Calculated properties

r2SCAN molecular dynamics run on clean Pt(111) surface, one impact of a neutral 6.8 eV Xe atom, incident at 30° from the normal, on a line that passes 1.27 Å from Pt at the top and 1.59 Å from Pt at the top, slab at 0 K, at the moment of the greatest force on the projectile (remark: one trajectory, not a mean) finished: force on the incident particle = 12.0 eV/Å, nearest-neighbour projectile–Pt separation dNN = 2.16 Å, depth z of the projectile (z = 0 at the topmost host atom, z > 0 below) = -1.76 Å, E_kin of the projectile = 2.36 eV
r2SCAN molecular dynamics run on bare (100) face of Si with tilted dimers in p(2×2) periodicity, one impact of a neutral 15 eV Ar atom, incident along the normal, aimed at a point 0.1 Å from the highest Si atom, on a line that passes 0.10 Å from Si at the top and 1.82 Å from Si 1.4 Å below the top, slab at 0 K, at the moment of the greatest force on the projectile (remark: one trajectory, not a mean) finished: force on the incident particle = 18.0 eV/Å, nearest-neighbour projectile–Si separation dNN = 1.69 Å, depth z of the projectile (z = 0 at the topmost host atom, z > 0 below) = -1.35 Å, E_kin of the projectile = 5.50 eV